Calculated properties

BiNa2S3SbSe [Imm2] (1/1 SL) was studied in DFT-PBE, where its hole mass (harmonic mean over directions) equals 0.089 m_e.
M'-O4TaY was studied in DFT-PBEsol, where its hole mass (harmonic mean over directions) equals 1.855 m_e.
CGe [P-6m2] was studied in rev-vdW-DF2 (remark: doubtful), where its hole mass (harmonic mean over directions) equals 0.521 m_e.
Al2AsPS4Se4 [P-4] (2 + 2 superlattice) was studied in DFT (LDA), where its hole mass (harmonic mean over directions) equals 0.839 m_e.
Within TPSS, CsCl-type CsI [Pm-3m] is found to have a hole mass (harmonic mean over directions) of 0.905 m_e.
Within DFT-PBEsol, CdHgS2 [Pca21] (2 + 2 superlattice) is found to have a hole mass (harmonic mean over directions) of 0.133 m_e.
AlBi2O6Sc [R3] (1/1 SL) was studied in DFT-PBEsol (remark: doubtful), where its hole mass (harmonic mean over directions) equals 1.998 m_e.
Within DFT-PBEsol, AsGePZn [P-4] (2/2 SL) is found to have a hole mass (harmonic mean over directions) of 0.125 m_e.